ScSbSeTe2, two-dimensional structure, two layers, parallel, Se over Sc | PBE+D3(BJ) (remark: doubtful) | electron affinity 5.26 eV
GeBi2Te4, sheet, two layers, turned 180°, Te over a deeper Te | rev-vdW-DF2 (remark: doubtful) | electron affinity 4.34 eV
InGaS2, two-dimensional structure, two layers, turned 180°, S over a hollow | HSE06@PBE (remark: doubtful) | electron affinity 3.96 eV
ZrAsBr, two-dimensional structure, two layers, parallel, As over Br | PBE+D3(BJ) (remark: doubtful) | electron affinity 3.60 eV
indium monosulfide, two-dimensional structure, two layers, turned 180°, S over S | DFT-r2SCAN | electron affinity 4.46 eV
HfSeTe, two-dimensional structure | vdW-DF2 (remark: doubtful) | electron affinity 4.97 eV
gallium(II) sulfide, two-dimensional structure, two layers, turned 180°, S over Ga | HSE06@PBE | electron affinity 3.67 eV
WSTe, two-dimensional structure, two layers, parallel, S over Te | DFT (LDA) (remark: doubtful) | electron affinity 3.33 eV
bismuth sulfide, two-dimensional structure | PBE+D3(BJ) | electron affinity 5.26 eV
Ga2TeSe, two-dimensional structure | PBE+D3(BJ) (remark: doubtful) | electron affinity 3.81 eV
bismuth telluride, two-dimensional structure, two layers, parallel, Te over Te | PBE+D3(BJ) | electron affinity 4.30 eV
PtS2, sheet, two layers, parallel, S over S | r2SCAN+D3(BJ)+SOC | electron affinity 4.67 eV
CrPCl, two-dimensional structure, two layers, turned 180°, P over P | vdW-DF-C09 (remark: doubtful) | electron affinity 6.30 eV
BiSbSeTe2, two-dimensional structure, two layers, parallel, Te over Te | r2SCAN+rVV10 (remark: doubtful) | electron affinity 4.30 eV
indium monotelluride, two-dimensional structure, two layers, turned 180°, Te over a hollow | r2SCAN+D3(BJ) | electron affinity 3.86 eV
InGaSSe, two-dimensional structure, two layers, turned 180°, S over Se | DFT (LDA) (remark: doubtful) | electron affinity 4.41 eV
tungsten disulfide, two-dimensional structure, two layers, turned 180°, S over S | r2SCAN+rVV10 | electron affinity 3.91 eV
molybdenum diselenide, two-dimensional structure, two layers, turned 180°, Se over a hollow | DFT (LDA) | electron affinity 4.15 eV
zirconium disulfide, two-dimensional structure, two layers, parallel, S over a deeper S | DFT (LDA) | electron affinity 5.85 eV
tungsten diselenide, two-dimensional structure, two layers, turned 180°, Se over a hollow | HSE06@PBE (remark: doubtful: the step to a band edge, which was taken from another method's bands, may not hold here) | electron affinity 3.30 eV
platinum dioxide, two-dimensional structure, two layers, turned 180°, O over O | DFT (LDA) | electron affinity 5.39 eV
ScBiSe2Te, sheet | DFT (LDA) (remark: doubtful) | electron affinity 5.01 eV
Sb2Se2Te, two-dimensional structure, two layers, turned 180°, Se over Se | r2SCAN+D3(BJ) | electron affinity 4.58 eV
BiInSeTe2, sheet, two layers, turned 180°, Te over In | PBE+D3(BJ) (remark: doubtful) | electron affinity 5.17 eV
gallium telluride, two-dimensional structure, two layers, turned 180°, Te over a hollow | PBE+D3(BJ) | electron affinity 3.94 eV
cobalt dioxide, two-dimensional structure, two layers, turned 180°, O over O | LDA+U | electron affinity 7.69 eV
tungsten ditelluride, two-dimensional structure, two layers, parallel, Te over a hollow | DFT-PBE (remark: doubtful) | electron affinity 3.57 eV
platinum ditelluride, two-dimensional structure | PBE+D3(BJ) | electron affinity 4.02 eV
Bi2SeTe2, two-dimensional structure, two layers, parallel, Te over Te | PBE+D3(BJ) (remark: doubtful) | electron affinity 5.04 eV
Si3H, two-dimensional structure, two layers, parallel, H over Si | rev-vdW-DF2 | electron affinity 3.94 eV
SrPbPI, two-dimensional structure | DFT-PBE (remark: doubtful) | electron affinity 4.99 eV
BiSbTe3, two-dimensional structure, two layers, turned 180°, Te over Te | r2SCAN+D4 (remark: doubtful) | electron affinity 4.11 eV